First-principles data

[r²SCAN] CrPSe3 (C2/m): mass density = 4.41 g/cm^3, decomposition energy (negative if stable) = 69 meV per atom, energy of cohesion = 3.30 eV atom⁻¹, density of states at the Fermi energy = 0.21 per eV per atom